First-principles data

At the DFT-PBEsol level, the (001) surface of MgMnGe in P4/nmm (19.3 Å film) (remark: doubtful) shows a spin polarization P close to the Fermi level of -22.55 %.
According to DFT-r2SCAN, CuPt-ordered Ga2AsSb(11-20) in R3m (8.3 Å film) (remark: doubtful: it includes the strain energy of another functional's geometry) has a surface energy of 0.56 J/m^2.
According to DFT-PBE, a (110)-oriented slab of cobalt aluminide (CoAl) (about 8 Å thick, with Pt for the outermost Al) has a mean nearest-neighbour distance of 2.492 Å, a thickness between the outermost atoms of 7.091 Å and a dNN between a substituted site and the rest of the film of 2.531 Å.
At the DFT-PBE level, wurtzite copper(I) chloride(10-10) (9.7 Å film) (remark: doubtful: it includes the strain energy of another functional's geometry) shows a surface energy of -0.20 J/m^2.
At the PBE+D3(BJ) level, Se5S4 in P1 (remark: doubtful: the cell and its end members may not have kept one structure) shows a ΔE_mix vs. P3221 Se and P3221 S of 32.80 meV atom⁻¹.
According to DFT-r2SCAN, Zr substituting for Nb in NbHfCN in R3m (1 in 7) has an average DOS within approximately ±0.4 eV of the Fermi level of 0.286 states/eV per atom.
According to DFT (LDA), a 2D slab of epsilon-indium monoselenide (1 layer) has an ionisation energy of 6.22 eV.
According to PBE+D3(BJ), a neutral vacancy on the Te sublattice (site 2 of 2) in indium monotelluride (InTe) in R3m (under +1.2% of biaxial strain in the (0001) plane, 28-atom cell) has a mean outward relaxation of the nearest neighbours around the defect of -0.442 Å and a maximum atomic displacement in the host lattice of 0.506 Å.
According to optB88-vdW, CaSiTe3 in R3m has a formation energy per atom of -0.43 eV atom⁻¹.
According to PET-OMat-S+D3(BJ) (machine-learned potential), ZnCd3Se4 in Pmm2 has a bulk modulus of 52 GPa.
According to DFT-PBEsol, the (110) surface of NaPb in P4/mmm (11.9 Å film) has a mean nearest-neighbour distance of 3.261 Å, a slab thickness between the outermost nuclei of 9.957 Å and a minimum atomic pair distance r_min of 3.146 Å.
According to DFT (LDA), a neutral Ga-on-Al antisite defect (site 3 of 5) in Al5GaN6 in Cm (36-atom cell) has a calculated largest Eg near the Fermi energy of 3.467 eV and a calculated energy separation between the highest filled and lowest empty states of 3.467 eV.
At the DFT-PBE level, Sn substituting for Cr in copper chromium disulfide (CuCrS2) in R3m (1 in 7) shows a cell spin magnetic moment of 17 Bohr magnetons and a largest on-site spin moment of 2.982 Bohr magnetons.
At the SevenNet-l3i5 (machine-learned potential) level, In2SbAsSeTe5 in Pm (remark: doubtful: it includes the strain energy of another functional's geometry) shows a formation energy per atom of -0.18 eV atom⁻¹.
At the DFT-PBEsol level, NbTaP2(010) in Cm (8.3 Å film) shows a surface energy of 3.04 J/m^2.
According to DFT-PBEsol, TiGeSi(110) in F222 (4.3 Å film) has a work function of 3.90 eV.